First-principles data

RuMg₂Nd₂ in I4/mmm; PBE (remark: 4f levels left out); theoretical band gap: 0.00 eV
Na₂H₃F₅ in Amm2; HSE06; theoretical band gap: 9.13 eV
Rb4N5S2(N3) in Pmm2; HSE06; theoretical band gap: 3.04 eV
NaSbSe₂ in C2/c; HSE06; theoretical band gap: 0.84 eV [experiment: NaSbSe2 (Fm-3m): band gap 1.3 eV (298 K, approximate)]
CdNa₂SbS₄ in P4̄; r2SCAN; theoretical band gap: 0.35 eV
Tl₂Au₃CsP₂ in R3̄m; r2SCAN+rVV10; theoretical band gap: 0.87 eV
Na3NbTe4 in P-43m; PBE; theoretical band gap: 1.60 eV
Ti3Sb in Fm-3m; PBE; theoretical band gap: 0.00 eV [experiment: Ti3Sb (phase not stated): band gap 0 eV (a metal, no gap)]
RbFeZnAs2 in I-4m2; r2SCAN+rVV10; theoretical band gap: 0.28 eV
Hf₂LaTlS₆ in Pmc2₁; HSE06; theoretical band gap: 1.71 eV
Hg₃Li₂S₄ in P1̄; HSE06; theoretical band gap: 2.71 eV
Cu₈BaAs₄ in I4/m; PBE; theoretical band gap: 0.00 eV
Au₃NaS₂ in R3̄m; HSE06; theoretical band gap: 3.36 eV
GaCuI₂Br₂ in C2; HSE06; theoretical band gap: 3.11 eV
PbSe₂O₆ in P3̄; r2SCAN+rVV10; theoretical band gap: 1.49 eV
VRaF₆ in R3̄m; r2SCAN+U; theoretical band gap: 1.35 eV
Bi₂GeTe₄ in R3̄m; HSE06; theoretical band gap: 1.06 eV [experiment: band gap 0.19 eV (trigonal)]
In2ThF6 in P-62m; HSE06; theoretical band gap: 3.09 eV
lithium dihydrogen arsenate (LiH₂AsO₄) in P4₂cm; r2SCAN+rVV10; theoretical band gap: 4.25 eV
CmBO3 in Cmc21; HSE06; theoretical band gap: 4.26 eV
Fe₂Mn₃O₂F₈ in P4̄2₁m; r2SCAN; theoretical band gap: 0.58 eV
CuPt-ordered InGaSb2 in R3m; HSE06; theoretical band gap: 0.16 eV [experiment: Ga0.5In0.5Sb (alloy, F-43m): band gap 0.43 eV]
CdAg₂SiSe₄ in I4̄2m; HSE06; theoretical band gap: 1.40 eV
Ca3AsN in Pm-3m; HSE06; theoretical band gap: 1.50 eV